r²SCAN run on cubic ZnS (zinc sulfide) (space group F-43m), (111)[11-2] shear loading, all other σij = 0 finished: d(Zn–S) of the most stretched bond at shear strain γ = 17.5% = 2.358 Å, d(Zn–S) of the most stretched bond at shear strain γ = 21% = 2.365 Å, d(Zn–S) of the most stretched bond at shear strain γ = 24.5% = 2.372 Å, d(Zn–S) of the most stretched bond at shear strain γ = 28% = 2.380 Å, d(Zn–S) of the most stretched bond at shear strain γ = 31.5% = 2.388 Å, d(Zn–S) of the most stretched bond at shear strain γ = 35% = 2.398 Å